Simulation summary

* hexagonal Co2AlCu in P-6m2: MACE-MPA-0 (machine-learned potential) isotropic shear modulus μ (Hill approximation) 64.75 GPa, aggregate Young's modulus Y (VRH) 169.7 GPa, C11 230.2 GPa, C12 125.1 GPa, C13 86.36 GPa, C33 287.1 GPa
* rhombohedral NaTaN2 in R-3m: LDA (remark: doubtful: it includes the strain energy of another functional's geometry) formation energy from the elements -1.3 eV per atom
* Sr2HfRuO6 in P4/mbm, -2% biaxial strain in the (001) plane: LDA atomic volume 12 A^3/atom
* rhombohedral Ag2HN in R3m: r2SCAN+rVV10 N(E) within ~0.2 eV of E_F 0.157 states/eV per atom, avg. Fermi velocity v_F 2.219 10⁵ m/s